First-principles data

compound & space group & system & expt. & method & remark & calculated energy band gap [eV] \\
\hline
Sn3As2S6 & P-3 & - & - & SCAN+rVV10 & - & 0.65 \\
rhombohedral ClO$_{3}$Tl & R3m, rhombohedral & (11-20) slab, 6.0-Å-thick slab & - & GAM & - & 4.47 \\
hexagonal HfNi$_{6}$Zn & P-6m2, hexagonal & - & - & HSE & - & 0.00 \\
trigonal Cu$_{4}$GaPt & P-3m1, trigonal & - & - & AM05 & - & 0.00 \\
cubic AlAu$_{2}$Zr & Fm-3m, cubic & (110) slab, 9.3-Å-thick slab & - & HSEsol & - & 0.00 \\
trigonal LaPdPt$_{2}$Si$_{2}$ & P-3m1, trigonal & (11-20) slab, 10.5-Å-thick slab & - & HSE & - & 0.00 \\
monoclinic Ga$_{2}$In$_{2}$S$_{5}$Se & C2, monoclinic & (100) slab, 18.6-Å-thick slab & - & sX-LDA & doubtful: the cells may differ in a second way, such as a distortion that only some of them made, so their differences needn't come from the stated change & 1.54 \\
hexagonal HfN$_{2}$Ti & P6$_{3}$/mmc, hexagonal & (11-20) slab, 4.6-Å-thick slab & - & mBEEF & - & 0.00 \\
tetragonal Ge$_{2}$Ta$_{2}$Ti & P4/mbm, tetragonal & (100) slab, 10.1-Å-thick slab & - & GGA-PBEsol & - & 0.00 \\
orthorhombic Cu$_{2}$Se$_{3}$Si & Cmc2$_{1}$, orthorhombic & - & - & HSE & - & 1.78 \\
AlB2-type B$_{2}$Hf & - & (10-11) slab, 19.2-Å-thick slab & bulk B2Hf (P6/mmm): band gap = 0 eV (a metal, no gap) & HSE03 & - & 0.00 \\
tetragonal In$_{8}$Zn & I4/mmm, tetragonal & (101) slab, 8.2-Å-thick slab & - & DFT-LDA & - & 0.00 \\
monoclinic GeO$_{5}$SnZn & C2/c, monoclinic & - & - & LAK & - & 2.76 \\
monoclinic MoPt$_{2}$S$_{5}$Te & Cm, monoclinic & - & - & DFT-LDA & - & 0.18 \\
monoclinic C$_{5}$Nb$_{2}$TaV$_{2}$ & C2/m, monoclinic & (110) slab, 11.6-Å-thick slab & - & r2SCAN+rVV10 & - & 0.00 \\
tetragonal PdPt$_{2}$Ti$_{2}$ & P4/mbm, tetragonal & (100) slab, 10.9-Å-thick slab & - & r²SCAN & - & 0.00 \\
alpha-Ti & P6$_{3}$/mmc, hexagonal & - & band gap = 0 eV (a metal, no gap) & WC & - & 0.00 \\
monoclinic Cs$_{2}$K$_{2}$NiO$_{4}$ & Cm, monoclinic & - & - & r²SCAN & - & 0.28 \\
monoclinic Be$_{2}$NaP$_{3}$Zn$_{2}$ & C2/m, monoclinic & - & - & MS1 & - & 0.33 \\
tetragonal Co$_{2}$SnZr$_{2}$ & P4/mbm, tetragonal & (100) slab, 7.1-Å-thick slab & - & HSEsol & - & 0.00 \\
monoclinic Al$_{2}$As$_{3}$Cd$_{3}$GaSe$_{3}$ & Cm, monoclinic & - & - & HSE12 & - & 2.03 \\
tetragonal CuGa$_{4}$Y$_{5}$ & P4/mmm, tetragonal & - & - & HISS & - & 0.00 \\
monoclinic Pb$_{5}$S$_{3}$SnTe$_{3}$ & Cm, monoclinic & - & - & M11 & - & 5.55 \\
trigonal AlRe$_{8}$Zr$_{3}$ & P3m1, trigonal & - & - & OFR2 & - & 0.00 \\
MgPd5Al4 & P4/mmm & (110) surface, 8.6 Å film & - & r2SCAN+SOC & - & 0.00 \\
hexagonal AlSe & P6$_{3}$mc, hexagonal & two-dimensional (2D) nanosheet, 4L & - & HSE06@PBE & - & 2.01 \\
monoclinic ReW2S6 & Cm, #8 & isolated sheet, 1L & - & DFT-LDA & - & 0.00 \\
tetragonal BaCaSb & P4/nmm, tetragonal & (001) slab, 17.6-Å-thick slab & - & HSE & - & 0.00 \\
tetragonal BNb & I4$_{1}$/amd, tetragonal & - & BNb (B_f, Cmcm): band gap = 0 eV (a metal, no gap) & HSE12s & - & 0.00 \\
hexagonal Bi$_{2}$Sr$_{6}$Zn & P-62m, hexagonal & (10-10) slab, 15.3-Å-thick slab & - & HSE & - & 0.00 \\
trigonal As$_{2}$Mg$_{2}$Sr & P-3m1, trigonal & - & - & GGA-PBEsol & - & 1.24 \\
Co$_{2}$PtSi$_{2}$ & - & (100)-oriented film, thickness: approx. 13 Å, indexing: ordered cell, substitution: Ni for outermost Co & - & HISS & - & 0.00 \\